First-principles data

1. gaseous MoMeF2⁺, triplet, cation of: difluoro(methyl)molybdenum: ωB97X-D3(BJ) zero-point energy 1.066 eV, lowest harmonic wavenumber 46 cm-1, highest harmonic wavenumber 3131 cm-1
2. gaseous CF3CHF⁻, singlet, anion of: 1,2,2,2-tetrafluoroethyl radical: ωB97X-D3(BJ) zero-point energy 0.817 eV, lowest harmonic wavenumber 124 cm-1, highest harmonic wavenumber 3030 cm-1
3. gaseous SiMe3(StBu)⁺, doublet, cation of: (tert-butanethiolato)trimethylsilane: ωB97X-D3(BJ) zero-point energy 6.429 eV
4. gaseous nBuNH2⁺, doublet, cation of: butylamine: ωB97X-D3(BJ) zero-point energy 4.042 eV
5. gaseous Ru(C2Me2)(CO)3⁺, doublet, cation of: (2-butyne)tricarbonylruthenium: ωB97X-D3(BJ) zero-point energy 3.027 eV
6. gaseous CuCl(CNMe)⁻, doublet, anion of: chloro(methyl isocyanide)copper: ωB97X-D3(BJ) zero-point energy 1.265 eV, lowest harmonic wavenumber 39 cm-1, highest harmonic wavenumber 3093 cm-1
7. gaseous SiCl(NHMe), name: chloro(methylamido)silicon: ωB97X-D3(BJ) zero-point energy 1.551 eV, lowest harmonic wavenumber 160 cm-1, highest harmonic wavenumber 3611 cm-1
8. gaseous TaCl5(C2H4)⁻, doublet, anion of: pentachloro(ethylene)tantalum: ωB97X-D3(BJ) zero-point energy 1.653 eV
9. gaseous Zr(NH2)(NMe2)2⁻, singlet, anion of: amidobis(dimethylamido)zirconium: ωB97X-D3(BJ) zero-point energy 5.013 eV
10. gaseous Sn(OAc)⁺, singlet, cation of: (acetato)tin: ωB97X-D3(BJ) zero-point energy 1.393 eV, lowest harmonic wavenumber 59 cm-1, highest harmonic wavenumber 3209 cm-1
11. gaseous TaOI⁻, doublet, anion of: iodooxotantalum: ωB97X-D3(BJ) zero-point energy 0.076 eV
12. gaseous Sn(SH)3, name: tris(sulfanyl)tin: ωB97X-D3(BJ) zero-point energy 0.756 eV, lowest harmonic wavenumber 74 cm-1, highest harmonic wavenumber 2749 cm-1
13. gaseous SnMe2(NH2)2⁻, doublet, anion of: diamidodimethyltin: ωB97X-D3(BJ) (remark: the ion is at best metastable) zero-point energy 3.231 eV
14. gaseous SiH3(NSi2H6)⁻, doublet, anion of: trisilylamine (TSA): ωB97X-D3(BJ) (remark: the ion is at best metastable) zero-point energy 2.157 eV
15. gaseous ZrCl3(OSiH3)⁻, doublet, anion of: trichloro(siloxo)zirconium: ωB97X-D3(BJ) zero-point energy 0.869 eV
16. gaseous Al(iBu)⁺, doublet, cation of: isobutylaluminium: ωB97X-D3(BJ) zero-point energy 3.281 eV